First-principles data

Calculations on AgCu2TaSe4 (space group P-42m) with r2SCAN+rVV10 yield a highest phonon frequency of 276 cm-1, a highest longitudinal phonon frequency at gamma of 276 cm-1, a mean phonon frequency of 149 cm-1, a Debye temperature of the mean phonon frequency of 285 K, a widest phonon gap of 40 cm-1 and a zero point energy of 27.6 meV/atom.

Calculations on Cs2CoCl4 (space group #62) with r2SCAN+U+rVV10 yield a rms displacement at 298 K (Cs, a) of 0.162 Å, a rms displacement at 298 K (Cs, b) of 0.181 Å, a rms displacement at 298 K (Cs, c) of 0.200 Å, a rms displacement at 298 K (Co, a) of 0.144 Å, a rms displacement at 298 K (Co, b) of 0.149 Å and a rms displacement at 298 K (Co, c) of 0.146 Å.

With r2SCAN and r2SCAN+rVV10, we obtain for antarcticite (CaCl2·6H2O) a largest Pockels coefficient of 1.24 pm/V, a largest n3r of 4.74 pm/V and a largest n3r over the permittivity along the field of 0.86 pm/V.

Calculations on Ba3Bi2FeO9 (space group #164) with r2SCAN+U yield a nearest neighbours (Fe–O) of 2.02 Å, a nearest neighbours (Bi–O) of 2.13 Å and a nearest neighbours (Ba–O) of 2.94 Å.

Calculations on NiAsO4 (space group #109) (for T = 600 K) with r2SCAN+U yield a median free path (heat carriers) of 12 nm, a median speed (heat carriers) of 4.0 km/s and a median lifetime (heat carriers) of 2.4 ps.

With r2SCAN+U, we obtain for FeV2O4 (space group #88) a highest phonon frequency of 668 cm-1, a mean phonon frequency of 364 cm-1, a Debye temperature of the mean phonon frequency of 698 K, a widest phonon gap of 0 cm-1, a zero point energy of 67.7 meV/atom and an isochoric specific heat at 298 K of 0.600 J/(g K).

Calculations on SrZn(SeO3)2 (space group #14) with r²SCAN (remark: without LO-TO splitting) yield a highest zone-center phonon frequency of 868 cm-1.

Calculations on AuNb(PO4)2 (space group #12) with HSE06 yield an electronic permittivity of 3.06, a refractive index of 1.75, a birefringence of 0.097, a reflectance below the gap of 0.074 and an electronic polarisability of 18.8 Å³ per formula unit.

Calculations on MnFeS2 (space group #115) with r2SCAN+U+rVV10 and HSE06 yield a static dielectric constant of 10.2.

Calculations on V9S8 (space group #1) (for T = 600 K) with r²SCAN yield a cubic forces at classical thermal displacements percent of harmonic of 23, a four phonon percent of heat carrying phonons scattering of 4 and a tunnelling percent of conductivity of 6.

With HSE06, we obtain for BiGa2S4 (space group P4/nnc) an electronic permittivity of 6.16, a refractive index of 2.48, a birefringence of 0.031, a reflectance below the gap of 0.181 and an electronic polarisability of 26.4 Å³ per formula unit.

With r2SCAN + SOC, we obtain for Hf2ZrNi4Bi2Sb2 (space group #121) (remark: The undoped crystal's own electrons and holes change the coefficient by 10 μV/K or more up to 10¹⁸ per cm³ at 600 K and up to 10¹⁹ at 900 K, and the second set's often at heavier doping and lower temperature too. Those values, of which some even have their sign reversed, hang on the gap, and on giving electrons and holes the same relaxation time. HSE06 gives these bands a gap of 0.61 eV) a undoped Seebeck coefficient with scattering by density of states (300 K) of 39 μV/K, a undoped Seebeck coefficient with scattering by density of states (600 K) of 107 μV/K and a undoped Seebeck coefficient with scattering by density of states (900 K) of 40 μV/K.

With r2SCAN+rVV10, we obtain for C6H6ClO2PSn (space group #2) (remark: without LO-TO splitting) a highest zone-center phonon frequency of 3176 cm-1.

With r2SCAN+rVV10, we obtain for Ba3SrS4 (space group Cmmm) a rms displacement along one axis at 298 K (Ba) of 0.096 Å, a rms displacement along one axis at 298 K (Sr) of 0.100 Å and a rms displacement along one axis at 298 K (S) of 0.102 Å.

With r²SCAN, we obtain for tetragonal PbTeO3 an elastic constant (C11) of 53.9 GPa, an elastic constant (C12) of 34.8 GPa, an elastic constant (C13) of 19.7 GPa, an elastic constant (C33) of 67.4 GPa, an elastic constant (C44) of 25.6 GPa and an elastic constant (C66) of 34.6 GPa.

Calculations on GeB3 (space group Imma) with r²SCAN yield a highest polar longitudinal frequency of 1050 cm-1.